DFT results

formula	symmetry	case	theory	result
trigonal ordered HgS₀.₅Se₀.₅	P3m1, #156	(0001) biaxial strain, ε = -2.25%	DFT-PBE	a-axis lattice constant 4.238 Å; cell length c 7.236 Å; crystallographic density Dx 7.556 g cm⁻³; average nearest-neighbor distance ⟨dNN⟩ 2.607 Å; shortest Se–neighbor distance in the first coordination shell 2.673 Å; d_max from Se to its first coordination shell 2.698 Å
tetragonal Al₂LaO₆Y	P4/mmm, #123	-	DFT (LDA)	a-axis lattice constant 3.691 Å; cell length c 7.377 Å; crystallographic density Dx 6.244 g cm⁻³; average nearest-neighbor distance ⟨dNN⟩ 1.987 Å